{"formula": "Hf3Ta2C5", "sg": "Immm", "xc": "PBEsol+SOC", "average DOS within approximately ±0.4 eV of the Fermi level [states/eV per atom]": 0.252}
{"formula": "MoN", "sg": "P6_3/mmc", "case": "point defect Nb_Mo (site 2 of 2), site fraction 1/16", "xc": "r2SCAN", "remark": "doubtful: it includes the strain energy of another functional's geometry", "substitutional energy [eV]": -1.57}